Computed values

We ran ωB97X-D3(BJ) on gaseous SiH(NH2)⁺ (doublet, cation of: amidohydridosilicon) and found that its Si-H distance (center to ligand) is 1.490 Å, its Si-N distance is 1.641 Å and its H-Si-N angle is 117 degrees.

We ran ωB97X-D3(BJ) on the gas-phase reaction in which the acetylacetonate complex Ir(acac)(CO)₂ oxidatively adds SiH₂Cl₂ to afford IrH(SiHCl₂)(acac)(CO)₂ (acac: acetylacetonate) and found that its Si-H distance (broken bond, in the product) is 2.62 Å, its Si-H Mayer bond order (broken bond, in the product) is 0.08, its Ir-Si distance (new bond in the product) is 2.32 Å, its Ir-Si Mayer bond order (new bond in the product) is 0.94, its Ir-H distance (new bond in the product) is 1.61 Å and its Ir-H Mayer bond order (new bond in the product) is 0.82.

We ran ωB97X-D3(BJ) on gaseous SiH(NH2)⁻ (doublet, anion of: amidohydridosilicon) (remark: more diffuse functions might bind the anion more; the ion is at best metastable) and found that its Si-H distance (center to ligand) is 1.547 Å, its Si-N distance is 1.822 Å and its H-Si-N angle is 94 degrees.

When gaseous SiH(NSi2H6)⁻ (doublet, anion of: (disilylamido)hydridosilicon) is calculated with ωB97X-D3(BJ), the Si-H distance (center to ligand) is 1.549 Å, the Si-N distance (center to ligand) is 1.860 Å and the H-Si-N angle (at the central atom) is 93 degrees.

When gaseous SiH2(py)⁺ (doublet, cation of: dihydrido(pyridine)silicon) is calculated with ωB97X-D3(BJ), the Si-H distance (center to ligand) is 1.480 Å, the Si-N distance is 1.844 Å, the H-Si-H angle is 116 degrees and the H-Si-N angle is 104 degrees.

We ran B3LYP-D4/C-PCM on the second transition state in the aqueous cleavage of the Si-H bond of Si(SiH3)F2-H (a cluster model of silicon) by OH⁻ (3 further explicit waters, etchant at 1 mol/L, associative path; at this point: Si-H breaks and 3 H transfers) and found that its Si-H distance (bond to the leaving group) is 2.057 Å and its magnitude of the imaginary frequency is 644 cm-1.

When the second transition state in the aqueous oxidation of the Si-H bond of SiF3-H by HO2⁻ (3 further explicit waters, etchant at 1 mol/L, multistep oxidation; at this point: H-O forms, Si-H breaks and O-O breaks) is calculated with B3LYP-D4/C-PCM, the Si-H distance (bond to the leaving group) is 1.600 Å and the magnitude of the imaginary frequency is 734 cm-1.

When gaseous SiH3(hmds) (hmds: bis(trimethylsilyl)amido) is calculated with PBE0-D3(BJ), the Si-H distance (centre to ligand) is 1.489 Å, the Si-N distance (centre to ligand) is 1.730 Å, the intrinsic atomic orbital charge on the central Si is 0.78 e and the Bader charge on the central Si is 2.83 e.

We ran B3LYP-D4/C-PCM on the first transition state in the aqueous cleavage of the Si-H bond of Si(GeH3)2(OH)-H (a cluster model of SiGe) by OH⁻ (3 further explicit waters, etchant at 1 mol/L, associative path; at this point: Si-O forms and 2 H transfers) and found that its Si-H distance (bond to the leaving group) is 1.513 Å, its magnitude of the imaginary frequency is 128 cm-1, its Si-O distance (forming bond) is 2.428 Å and its angle between the forming bond and the bond to the leaving group is 177 degrees.

We ran ωB97X-D3(BJ) on the reactant-side complex (gas-phase ligand exchange, SiH₂I₂ + AlCl₃ → SiHClI₂ + AlHCl₂) (singlet state) and found that its Si-H distance (bond that the reaction breaks) is 1.47 Å, its Si-H Mayer bond order (bond that the reaction breaks) is 0.94, its Al-Cl distance (bond that the reaction breaks) is 2.11 Å, its Al-Cl Mayer bond order (bond that the reaction breaks) is 1.12, its Si-Cl distance (bond that the reaction forms) is 3.40 Å and its Si-Cl Mayer bond order (bond that the reaction forms) is 0.06.

We ran B3LYP-D4/C-PCM on the first transition state in the aqueous oxidation of the Si-H bond of Si(OSiH3)3-H (a cluster model of silicon's native oxide) by H2O2 with H3O⁺ (3 further explicit waters, etchant at 1 mol/L, its parts already together, multistep oxidation; at this point: Si-O forms and 2 H transfers) and found that its Si-H distance (bond to the leaving group) is 1.477 Å, its magnitude of the imaginary frequency is 464 cm-1, its Si-O distance (forming bond) is 1.926 Å and its angle between the forming bond and the bond to the leaving group is 78 degrees.

When gaseous SiH⁺ (singlet, cation of: silylidyne radical) is calculated with ωB97X-D3(BJ), the Si-H distance is 1.511 Å.

When gaseous Si2H5 (name: disilanyl radical) is calculated with ωB97X-D3(BJ), the Si-H distance (center to ligand) is 1.486 Å, the Si-Si distance is 2.317 Å, the H-Si-H angle (at the central atom) is 110 degrees and the H-Si-Si angle (at the central atom) is 114 degrees.

When gaseous SiHBrI2⁺ (doublet, rearranged, cation of: bromodiiodosilane) is calculated with ωB97X-D3(BJ), the Si-H distance is 1.463 Å, the Si-Br distance is 2.136 Å and the shortest Si-I distance is 2.438 Å.

We ran B3LYP-D4/C-PCM on the first transition state in the aqueous oxidation of the Si-H bond of Si(SiH3)F2-H (a cluster model of silicon) by H2O2 (3 further explicit waters, etchant at 1 mol/L, multistep oxidation; at this point: Si-O forms and H transfer) and found that its Si-H distance (bond to the leaving group) is 1.475 Å, its magnitude of the imaginary frequency is 496 cm-1, its Si-O distance (forming bond) is 1.941 Å and its angle between the forming bond and the bond to the leaving group is 86 degrees.

We ran B3LYP-D4/C-PCM on the transition state in the aqueous cleavage of the Si-H bond of SiH(SiH3)2-H (a cluster model of silicon) by water (no further explicit waters, etchant at 1 mol/L, direct path with no adduct; at this point: Si-O forms, Si-H breaks and H transfer) and found that its Si-H distance (bond to the leaving group) is 1.932 Å, its magnitude of the imaginary frequency is 1283 cm-1, its Si-O distance (forming bond) is 1.837 Å and its angle between the forming bond and the bond to the leaving group is 68 degrees.

We ran PBE0-D3(BJ) on gaseous SiH3(NHMe) and found that its Si-H distance (centre to ligand) is 1.487 Å, its Si-N distance (centre to ligand) is 1.716 Å, its intrinsic atomic orbital charge on the central Si is 0.80 e and its Bader charge on the central Si is 2.83 e.

When the abstraction reaction SiH₂I₂ + Cl → SiHI₂ + HCl in the gas phase is calculated with ωB97X-D3(BJ), the Si-H distance (reacting bond in the first reactant) is 1.48 Å, the Si-H Mayer bond order (reacting bond in the first reactant) is 0.94 and the Hirshfeld charge on the Si in the first reactant is 0.24 e.

We ran B3LYP-D4/C-PCM on the first transition state in the aqueous cleavage of the Si-H bond of Si(GeH3)2(SiH3)-H (a cluster model of SiGe) by water (3 further explicit waters, in pure water, associative path; at this point: Si-O forms and 2 H transfers) and found that its Si-H distance (bond to the leaving group) is 1.491 Å, its magnitude of the imaginary frequency is 399 cm-1, its Si-O distance (forming bond) is 1.860 Å and its angle between the forming bond and the bond to the leaving group is 92 degrees.

We ran B3LYP-D4/C-PCM on the first intermediate in the aqueous cleavage of the Si-H bond of Si(OSiH3)2(SiH3)-H (a cluster model of silicon's native oxide) by HF2⁻ (3 further explicit waters, etchant at 1 mol/L, associative path; at this point: adduct) and found that its Si-H distance (bond to the leaving group) is 1.481 Å.

We ran ωB97X-D3(BJ) on the oxidative addition RhH(CO)₃(g) + SiH₄(g) → RhH₂(SiH₃)(CO)₃(g) and found that its Si-H distance (broken bond, in the product) is 2.44 Å, its Si-H Mayer bond order (broken bond, in the product) is 0.10, its Rh-Si distance (new bond in the product) is 2.37 Å, its Rh-Si Mayer bond order (new bond in the product) is 0.82, its Rh-H distance (new bond in the product) is 1.58 Å and its Rh-H Mayer bond order (new bond in the product) is 0.79.

When the gas-phase oxidative addition Ru(PhEt) + SiH4 → RuH(PhEt)(SiH3) (PhEt: ethylbenzene) is calculated with ωB97X-D3(BJ), the Si-H distance (reacting bond in the second reactant) is 1.48 Å, the Si-H Mayer bond order (reacting bond in the second reactant) is 0.96 and the Hirshfeld charge on the Si in the second reactant is 0.29 e.

We ran ωB97X-D3(BJ) on the reactant complex of the gas-phase oxidative addition Ru(CH3)Cp(CO) + SiH2Cl2 → RuH(SiHCl2)(CH3)Cp(CO) (singlet state) and found that its Si-H distance (bond that the reaction breaks) is 1.48 Å, its Si-H Mayer bond order (bond that the reaction breaks) is 0.95, its Ru-Si distance (bond that the reaction forms) is 2.40 Å, its Ru-Si Mayer bond order (bond that the reaction forms) is 0.67, its Ru-H distance (bond that the reaction forms) is 3.26 Å and its Ru-H Mayer bond order (bond that the reaction forms) is 0.00.

We ran ωB97X-D3(BJ) on gaseous SiH2(CF3)⁻ (singlet, anion of: dihydrido(trifluoromethyl)silicon) and found that its Si-H distance (center to ligand) is 1.531 Å, its Si-C distance is 1.983 Å, its C-Si-H angle is 92 degrees and its H-Si-H angle is 95 degrees.

We ran ωB97X-D3(BJ) on the product complex of the gas-phase ligand exchange AlH(CH3)2 + SiH2Cl2 → Al(CH3)2Cl + SiH3Cl (singlet) and found that its Si-H distance (bond that the reaction forms) is 1.47 Å and its Si-H Mayer bond order (bond that the reaction forms) is 0.95.

When the second transition state in the aqueous oxidation of the Si-H bond of SiHF2-H by H2O2 (3 further explicit waters, etchant at 1 mol/L, multistep oxidation; at this point: Si-O forms, H-O forms, Si-H breaks, O-O breaks and H transfer) is calculated with B3LYP-D4/C-PCM, the Si-H distance (bond to the leaving group) is 1.560 Å, the magnitude of the imaginary frequency is 555 cm-1, the Si-O distance (forming bond) is 2.876 Å and the angle between the forming bond and the bond to the leaving group is 97 degrees.

We ran ωB97X-D3(BJ) on the post-reaction complex of the ligand exchange AlH(CH₃)₂ + SiH₂I₂ → Al(CH₃)₂I + SiH₃I in the gas phase (singlet state) and found that its Si-H distance (bond that the reaction forms) is 1.47 Å and its Si-H Mayer bond order (bond that the reaction forms) is 0.95.

When aqueous Si(GeH3)(SiH3)(OH)-H (before any attack on the bond shown by the dash) is calculated with B3LYP-D4/C-PCM, the Si-H distance (bond to the leaving group) is 1.485 Å.

We ran ωB97X-D3(BJ) on the abstraction reaction SiHCl₃ + CF₃ → SiCl₃ + CHF₃ in the gas phase and found that its Si-H distance (reacting bond in the first reactant) is 1.47 Å, its Si-H Mayer bond order (reacting bond in the first reactant) is 0.94 and its Hirshfeld charge on the Si in the first reactant is 0.35 e.

When the transition state in the aqueous cleavage of the Si-H bond of SiH(GeH3)2-H (a cluster model of SiGe) by water (3 further explicit waters, in pure water, direct path with no adduct; at this point: Si-O forms, Si-H breaks and 4 H transfers) is calculated with B3LYP-D4/C-PCM, the Si-H distance (bond to the leaving group) is 1.656 Å, the magnitude of the imaginary frequency is 345 cm-1, the Si-O distance (forming bond) is 1.817 Å and the angle between the forming bond and the bond to the leaving group is 173 degrees.

We ran ωB97X-D3(BJ) on the gas-phase reaction MoO2Br2 + SiH(OSiH3)3 → MoH(O)(OSi(OSiH3)3)Br2 (second reactant: a molecular model of a hydride; surface modeled: silica) and found that its Si-H distance (broken bond, in the product) is 3.77 Å, its Si-H Mayer bond order (broken bond, in the product) is 0.00, its Mo-H distance (new bond in the product) is 1.66 Å, its Mo-H Mayer bond order (new bond in the product) is 0.91, its Si-O distance (new bond in the product) is 1.66 Å and its Si-O Mayer bond order (new bond in the product) is 1.06.

We ran B3LYP-D4/C-PCM on the second transition state in the aqueous cleavage of the Si-H bond of SiH(GeH3)2-H (a cluster model of SiGe) by OH⁻ (3 further explicit waters, etchant at 1 mol/L, associative path; at this point: Si-H breaks) and found that its Si-H distance (bond to the leaving group) is 2.345 Å and its magnitude of the imaginary frequency is 201 cm-1.